- Ta3TiC4 (Pm-3m): SCAN (remark: doubtful: it includes the strain energy of another functional's geometry) ΔH_mix relative to TaC (Fm3̄m) and TiC (Fm3̄m) -60.30 meV per atom